First-principles data

r2SCAN+D3(BJ)-ATM run on MgO₃Si post-perovskite [Cmcm], In substitutional on Si, site fraction 1/12 finished: substitution energy E_sub = 6.74 eV
r2SCAN+SOC run on alpha-AuTi, Ru substitutional on Ti, site fraction 1/16 (remark: doubtful: it includes the strain energy of another functional's geometry) finished: substitution energy E_sub = 1.14 eV